DFT results

| Compound | System | Method | Wiberg bond order from Zr to the ligand's sulfuryl O | Lowest Zr–OH WBI | WBI_max(Zr–OH) | Smallest WBI between Zr and a coordinated water molecule | Largest Zr–water Wiberg bond order |
|---|---|---|---|---|---|---|---|
| water-solvated [Zr(CH<sub>3</sub>O<sub>3</sub>S)(OH)<sub>3</sub>(H<sub>2</sub>O)<sub>2</sub>] complex | distorted octahedral, singlet, ligand bound by 1 sulfuryl O; ligand, in any protonation state: methanesulfonate | ωB97M-V/SMD//B3LYP-D4 with no outer waters | 0.41 | 0.88 | 0.92 | 0.27 | 0.30 |